Computed values

compound  space group  case  functional  remark  result
WAl₅  No. 182  +1.6% uniaxial deformation along [0001]  EAM (force field)  -  strain energy per atom 1.144 meV per atom; axial stress under uniaxial loading (tensile positive) 1.334 GPa
PtS2  P-3m1  +2% biaxial strain in the (0001) plane, other dimensions held  MACE-MPA-0+D3(BJ) (machine-learned potential)  doubtful: it relaxed to a cell whose proportions differ from the given one's by over 8%  strain energy per atom 11.36 meV per atom; mean biaxial stress (tension positive) 4.735 GPa
SnS (stannous sulfide)  No. 62  +1% uniaxial deformation along [001]  SevenNet-l3i5 (machine-learned potential)  -  strain energy per atom 0.120 meV per atom; axial stress under uniaxial loading (tensile positive) 0.151 GPa
ordered Sn₀.₂₅Si₀.₇₅O₂  No. 10  +1.5% uniaxial deformation along [001]  rigid-ion Morse (force field)  -  strain energy per atom 2.086 meV per atom; axial stress under uniaxial loading (tensile positive) 4.840 GPa
Au₄InSn  No. 5  +1.6% (001) biaxial strain, out-of-plane dimension fixed  PET-MAD-S 1.6 (machine-learned potential)  doubtful  strain energy per atom 7.634 meV per atom; mean biaxial stress (tension positive) 3.432 GPa
VNbO4  Cmmm  -3% uniaxial strain along [100]  CHGNet 0.3.0 (machine-learned potential)  -  strain energy per atom 9.391 meV per atom; axial stress under uniaxial loading (tensile positive) -8.690 GPa
TiNi₂AuZn₂  No. 99  (100) biaxial strain, ε = -2.4%  GGA-PBE  doubtful  strain energy per atom 2.987 meV per atom
beta-disilver telluride  No. 14  (010) biaxial strain, ε = -4.5%  GGA-PBEsol  -  strain energy per atom 35.34 meV per atom; mean biaxial stress (tension positive) -5.963 GPa
Ru₂Co₂CuAl₃  No. 10  (001) biaxial strain, ε = -1.5%  SevenNet-0 (machine-learned potential)  -  strain energy per atom 3.031 meV per atom; mean biaxial stress (tension positive) -2.483 GPa
ScAl₃O₆  No. 164  -3% (0001) biaxial strain, out-of-plane dimension fixed  PET-MAD-S 1.6 (machine-learned potential)  -  strain energy per atom 32.13 meV per atom; mean biaxial stress (tension positive) -19.05 GPa
ZrAgGe  No. 139  -0.5% uniaxial deformation along [110]  PET-MAD-S 1.6 (machine-learned potential)  -  strain energy per atom 0.335 meV per atom; axial stress under uniaxial loading (tensile positive) -1.214 GPa
ZrPCl  No. 156  (0001) biaxial strain, ε = +1.6%  PBE+D3(BJ)  -  strain energy per atom 4.178 meV per atom; mean biaxial stress (tension positive) 1.867 GPa
selenospinel CuRh₂Se₄  -  (110) biaxial strain, ε = +1%  CHGNet 0.3.0 (machine-learned potential)  -  strain energy per atom 0.547 meV per atom; mean biaxial stress (tension positive) 0.390 GPa
W₂MoSi₆  No. 21  (001) biaxial strain, ε = +3%  PET-OMAD-S (machine-learned potential)  -  strain energy per atom 25.15 meV per atom; mean biaxial stress (tension positive) 9.475 GPa
RuFe  No. 8  (001) biaxial strain, ε = +0.5%  MACE-MPA-0 (machine-learned potential)  -  strain energy per atom 0.477 meV per atom; mean biaxial stress (tension positive) 1.199 GPa
Co₃NiSi₈  No. 65  (001) biaxial strain, ε = -3%  MACE-MPA-0 (machine-learned potential)  -  strain energy per atom 27.41 meV per atom; mean biaxial stress (tension positive) -11.71 GPa
zinc-blende aluminum monophosphide  -  (001) biaxial strain, ε = -2%  r²SCAN  -  strain energy per atom 7.458 meV per atom; mean biaxial stress (tension positive) -2.963 GPa
NbP  I41md  -0.8% biaxial strain in the (001) plane  GGA-PBEsol  -  strain energy per atom 2.412 meV per atom; mean biaxial stress (tension positive) -3.005 GPa
cubic germanium(II) selenide  -  (001) biaxial strain, ε = +1.5%  MACE-MPA-0 (machine-learned potential)  -  strain energy per atom 5.210 meV per atom; mean biaxial stress (tension positive) 2.362 GPa
Pb₃SnRu₂O₉  No. 123  (100) biaxial strain, ε = +2%  PET-OMat-S (machine-learned potential)  -  strain energy per atom 7.905 meV per atom; mean biaxial stress (tension positive) 4.563 GPa
MoO₃ (molybdic anhydride)  -  two-dimensional (2D) nanosheet, both in-plane lattice constants changed by +2.25%  PET-OMAD-S (machine-learned potential)  -  strain energy per atom 8.089 meV per atom; mean normal membrane stress (tension positive) 3.002 N/m
cubic indium monoarsenide  No. 216  (001) biaxial strain, ε = -3%  HSE  doubtful: it includes the strain energy of another functional's geometry  strain energy per atom 16.70 meV per atom
WMoCuAl₅  No. 123  (110) biaxial strain, ε = +1.5%  SevenNet-l3i5 (machine-learned potential)  -  strain energy per atom 5.487 meV per atom; mean biaxial stress (tension positive) 3.863 GPa
ordered W₀.₅Mo₀.₅Te₂  No. 187  -0.8% uniaxial deformation along [11̄00]  vdW-DF-cx  -  strain energy per atom 0.776 meV per atom; axial stress under uniaxial loading (tensile positive) -1.139 GPa
half-Heusler zirconium nickel stannide  -  (001) biaxial strain, ε = +1%  GGA-PBEsol  -  strain energy per atom 3.196 meV per atom; mean biaxial stress (tension positive) 2.773 GPa
HgTe (mercury(II) telluride)  No. 216  -0.8% uniaxial deformation along [110]  DFT-LDA  -  strain energy per atom 0.261 meV per atom; axial stress under uniaxial loading (tensile positive) -0.310 GPa
TiPt2NiSi4  Pm  +2.25% uniaxial strain along [010]  MACE-MPA-0 (machine-learned potential)  -  strain energy per atom 1.499 meV per atom; axial stress under uniaxial loading (tensile positive) 1.440 GPa
HfGeZr2O8  P1  +0.75% uniaxial strain along [100]  GGA-PBE  -  strain energy per atom 0.369 meV per atom; axial stress under uniaxial loading (tensile positive) 1.529 GPa
RhSi (rhodium monosilicide)  No. 14  (001) biaxial strain, ε = -1.5%  GGA-PBE  doubtful  strain energy per atom 7.018 meV per atom
Pt2Mo-type VNi₂  -  uniaxial ε_[100] = +2%, ε⊥ = 0  MEAM (force field)  doubtful: it relaxed to a cell whose proportions differ from the given one's by over 8%  strain energy per atom 4.261 meV per atom; axial stress under uniaxial loading (tensile positive) 5.497 GPa
LiScF4  R-3m  +3% shear strain between [0001] and [1-100]  PET-OMat-S (machine-learned potential)  -  strain energy per atom 0.955 meV per atom; τ 0.936 GPa
Co₂PtAl  No. 47  (100) biaxial strain, ε = +0.8%  MACE-MPA-0 (machine-learned potential)  -  strain energy per atom 2.085 meV per atom; mean biaxial stress (tension positive) 3.239 GPa